DFT results

Task: estimate the r2SCAN+rVV10 result for the reaction HF(g) → HF(surface, split or whole) on silicon (100) surface, initially bare with p(2×2) buckled dimers, after adsorption of 3.4 × 10¹⁴ HF molecules/cm² (1.18 nm² cell) (remark: this method missed its lab check on metals).
Answer: mean reaction energy (from zero up to this coverage) -3.17 eV and mean reaction energy (from 1.7 per nm² up to this coverage) -3.20 eV

Task: estimate the r²SCAN result for vacancy-assisted Mo migration in scandium trialuminide (space group Pm3̄m) (on Al's site, paired with a vacancy of Al).
Answer: Bader charge of Mo (at the transition state) -1.38 e, magnetic moment of Mo (at the transition state) 0.48 μB, relaxation volume (at the transition state) -0.9 Å³, shortest Mo-Al distance (at the transition state) 2.53 Å and shortest Mo-Sc distance (at the transition state) 2.74 Å

Q: What does r2SCAN+rVV10 give for OH/NH-terminated β-Si₃N₄(0001) (6.0/6.0 per nm²) after swapping 2.0 OH per nm² for Cl (1.50 nm² cell) (remark: the starting surface has a lower form)?
A: The mean Bader charge (added Cl bonded to 1 Si) is -0.79 e and the mean Cl-Si bond length (added Cl bonded to 1 Si) is 2.072 Å.

Q: What does harmonic transition-state theory on r2SCAN+rVV10//rev-vdW-DF2 give for the reaction CH3C(O)CHCCHC* + O* → CH2C(O)CHCCHC* + OH* on Ir(111) (remark: the same calculation in rev-vdW-DF2 missed its lab check on barriers; the barrier may be too low, as DFT didn't follow the whole path)?
A: The log10 of the forward rate constant in s⁻¹ (200 °C, per site at unit coverages) is 1.9, the log10 of the forward rate constant in s⁻¹ (300 °C, per site at unit coverages) is 3.7, the log10 of the forward rate constant in s⁻¹ (400 °C, per site at unit coverages) is 4.9 and the log10 of the backward rate constant in s⁻¹ (300 °C, per site at unit coverages) is 4.3.

Task: estimate the PBEsol + Kubo-Greenwood result for vacancies created by randomly removing W atoms in tungsten carbide (space group P6̄m2) (11.8 per 100 lattice sites, or 24% of the W sites, atoms at rest, averaged over directions) (remark: not checked against measurements; some light atoms bonded to each other; not fully relaxed).
Answer: residual resistivity 273 μΩ cm and residual resistivity per defect concentration 23 μΩ cm per % of sites

Q: What does transition-state theory on ωB97M-V//r2SCAN+rVV10 give for the reaction [C2H3O2]* + Ta(NMe2)5 → NMe2* + [C2H3O2]Ta(NMe2)4 (Ta(NMe2)5 = pentakis(dimethylamido)tantalum) at a full inhibitor layer of acetic acid (bound by AcOH + OH* → C2H3O2* + H2O; 3.4 per nm²) on non-crystalline SiO₂ with 4.1 surface OH groups per square nanometer (1.45 nm² cell, gas at 10 Pa) (remark: not checked against measurements; from a constrained structure, not a true saddle; one patch of a glass that a learned potential made; the slab has a lower form; with estimated vibrations)?
A: The log10 of the rate constant of the reaction from the adsorbed state in s⁻¹ (250 °C) is -6.1.

Task: estimate the r²SCAN result for V_O + F near the interface of a-Al₂O₃ on a-InGaZn₄O₇ (6.4 Å into the amorphous InGaZn4O7 from interface 1) (remark: one site in one model; shallow levels aren't counted).
Answer: stable charge across the gap of amorphous InGaZn4O7 1 e

Q: What does r²SCAN give for a Mg–vacancy defect pair (Mg_{Hf}–V_{O}) in HZO (space group Pc) (polar orthorhombic phase, Hf and Zr in alternate (001) planes, charge -2, on the O site with 2 Hf at 2.13 to 2.25 Å and 2 Zr at 2.13 to 2.26 Å) (remark: the vacancy's electrons may be shared out unevenly)?
A: The Bader charge of O (one atom 3.1 Å from the defect's centre) is -1.33 e, the Bader charge of O (one atom 3.2 Å from the defect's centre) is -1.34 e, the Bader charge of O (one atom 3.3 Å from the defect's centre) is -1.36 e, the Bader charge of O (one atom 3.5 Å from the defect's centre) is -1.32 e, the Bader charge of O (one atom 3.7 Å from the defect's centre) is -1.35 e and the Bader charge of O (one atom 4.3 Å from the defect's centre) is -1.33 e.

Q: What does r²SCAN give for an O atom (bonded to 1 In, 1 Ga and 1 Zn; 2.80 Å from the defect) at an O vacancy holding two H (charge 0; as two H on metals; the missing O was bonded to 1 In, 1 Ga and 2 Zn; nearest metals Ga at 1.9 Å, Zn at 2.2 Å, In at 2.4 Å, Zn at 2.5 Å and Ga at 3.5 Å) in a-InGaZnO₄ (cooling rate 3 K/ps) (remark: such values missed their lab check; a learned potential made the glass)?
A: The quadrupole coupling C_Q of ¹⁷O is 5.09 MHz and the field-gradient asymmetry η is 0.43.

Task: estimate the ωB97M-V//ωB97X-D3(BJ) result for gaseous AsI (name: arsenic monoiodide).
Answer: As 4p share of the orbital emptied by vertical ionization 74 %, I 5p share of the orbital emptied by vertical ionization 25 % and root-mean-square radius of the orbital emptied by vertical ionization 1.9 Å

Task: estimate the r2SCAN+rVV10 result for BuOH adsorbed on Si0.5Ge0.5(100)-(2×1), with one H on each dimer atom (coverage 0.82 per nm², intact) (remark: one random arrangement of the alloy).
Answer: deformation energy of the surface 0.01 eV, deformation energy of the adsorbate 0.01 eV, interaction energy of the deformed adsorbate and surface -0.45 eV and nonlocal dispersion term of the adsorption energy -0.28 eV

Q: What does r2SCAN+rVV10 give for Ba-doped polar orthorhombic Hf₀.₅Zr₀.₅O₂ (Pca2₁) with Ba on 9.38% of cation sites and charge-compensating vacancies on 4.69% of O sites (stress-free, one quasi-random Zr15Hf14Ba3O61 cell) (remark: a more distorted form of the stress-free polar phase is lower)?
A: The volume per cation site is 34.76 Å³ and the mean polar displacement of the anions from their fluorite sites is 0.263 Å.

Q: What does ωB97M-V//ωB97X-D3(BJ) give for the gas-phase dissociation WO2(OMe)⁺ → WO(OMe)⁺ + O (remark: not checked against measurements; a ground state's spin is unsure)?
A: The dissociation energy at 0 K is 6.03 eV.

Task: estimate the RPBE result for the (114)[11̄0] symmetric tilt grain boundary in MoSi₂ with the C11b structure (remark: not checked against measurements).
Answer: work of separation 3.02 J/m²

Task: estimate the PBE0-D3(BJ)//ωB97X-D3(BJ) result for the process PtI₂(g) + e⁻ → PtI(g) + I⁺(g) + 2e⁻ (remark: not checked against measurements; includes a large, rough spin-orbit shift).
Answer: thermochemical threshold energy at 0 K 13.05 eV

Task: estimate the RPBE on rescaled r2SCAN geometries result for an unsupported 3.04-nm-thick nanosheet with (110) faces, made of nickel monoaluminide (space group Pm3̄m) (15 atomic layers, with 8.6 H atoms/nm² adsorbed in an ordered layer on the top face, 300 K, current along [1-10]) (remark: not checked against measurements).
Answer: ballistic conductance per width (Fermi level shifted by -0.2 eV) 27.2 G₀/nm, ballistic conductance per width (Fermi level shifted by -0.1 eV) 27.6 G₀/nm, ballistic conductance per width (Fermi level shifted by +0.1 eV) 28.1 G₀/nm and ballistic conductance per width (Fermi level shifted by +0.2 eV) 28.7 G₀/nm

Q: What does harmonic transition-state theory on RPBE//rev-vdW-DF2 give for the reaction CH3N* → CH3* + N* on W(110)?
A: The log10 of the forward rate constant in s⁻¹ (200 °C) is -3.1, the log10 of the forward rate constant in s⁻¹ (300 °C) is -0.2, the log10 of the forward rate constant in s⁻¹ (400 °C) is 1.9 and the log10 of the backward rate constant in s⁻¹ (300 °C, per site at unit coverages) is -4.5.

Task: estimate the r2SCAN+rVV10 result for the reaction N-H* + Hf(NMe2)4 → N-Hf(NMe2)3* + HNMe2 (Hf(NMe2)4 = tetrakis(dimethylamido)hafnium) on AlN(0001), with NH2 on three in four of the top Al atoms and NH3 on the rest (1.00 nm² cell) (remark: not checked against measurements; includes a surface proton's move; the gaseous product is hardly bound there; the polar slab has an unscreened field).
Answer: reaction energy (from the separated reactants to the adsorbed products) -0.15 eV

Task: estimate the optB88-vdW//rev-vdW-DF2 result for the reaction Rh(cyclo[CH2CH2CHCHCH2CHCHCH])(EtCp)* → Rh(EtCp)* + cyclo[CH2CH2CHCHCH2CHCHCH]* on Rh(211) (remark: this method puts whole depositions too far uphill).
Answer: reaction energy (each species adsorbed separately) -1.00 eV

Task: estimate the r2SCAN on r2SCAN+rVV10 geometries result for a free-standing (100) film of 6 cation layers cut from polar orthorhombic (Pca21) ZrO2 (polar axis c, 1×2 cell, bare, doped with 1 Ti for Zr per 51 Å² cell, dopants in the middle layers) (remark: not checked against measurements; includes the doped film's leaving its phase).
Answer: solution energy (taking up rutile TiO2 and giving off monoclinic ZrO2) -0.301 eV per Ti and magnitude of the change on doping in the vacuum-level step 0.06 eV

Task: estimate the HSE result for Sn replacing Se (Sn_{Se}) in monoclinic arsenic(III) selenide (space group P2₁/c) (on the 4e site with 2 As neighbours at a mean 2.41 Å, with the pure elements as reservoirs) (remark: not checked against measurements).
Answer: formation energy with Fermi level in mid gap 1.25 eV, most stable charge with Fermi level in mid gap 0.00 e, formation energy with Fermi level at valence band top (charge +2) -0.28 eV, formation energy with Fermi level at valence band top (charge 0) 1.25 eV, formation energy with Fermi level at valence band top (charge -1) 2.93 eV and formation energy with Fermi level at valence band top (charge -2) 4.69 eV

Q: What does r2SCAN+rVV10 give for Y-doped polar orthorhombic Hf₀.₅Zr₀.₅O₂ (Pca2₁) with Y on 6.25% of cation sites and charge-compensating vacancies on 1.56% of O sites ((111) film at +2% biaxial strain, one quasi-random Hf15Zr15Y2O63 cell, uniform polarization reversal with the polar and spacer layers swapping roles) (remark: not checked against measurements)?
A: The switching barrier is 28.5 meV per formula unit, the energy of the reversed state relative to the start, with the dopants left in place is 9.5 meV per formula unit, the spontaneous polarization (half the charge switched along c) is 42.7 μC/cm² and the spontaneous polarization (normal to the film) is 24.2 μC/cm².

Task: estimate the LDA on r2SCAN+rVV10 geometries result for a substrate-free HfO₂ film with a thickness of 8 cation layers, cut parallel to the (110) plane of the polar Pca21 crystal (polar axis c, with 1 × (O replaced by 2 Cl) on each face per 36 Å² cell) (remark: not checked against measurements).
Answer: surface energy (mean of both faces, relative to the crystal and free HCl and H2O at 0 K) 0.70 J/m², energy relative to the bulk monoclinic (P21/c) phase and free HCl and H2O at 0 K 248.8 meV per cation, energy of the crystal that it was cut from relative to the bulk monoclinic (P21/c) phase 48.6 meV per cation, energy change from the bare film (per O replaced by 2 Cl, taking up HCl and giving off H2O, negative if favorable) -2.663 eV and magnitude of the difference between its faces' vacuum levels 0.01 eV

Task: estimate the r2SCAN-D4//ωB97X-D3(BJ) result for the gas-phase dissociative ionization e⁻ + Ga(NMe2)3 → Ga(NMe2)2⁺ + NMe2 + 2 e⁻ (remark: not checked against measurements).
Answer: thermochemical threshold energy at 0 K 9.17 eV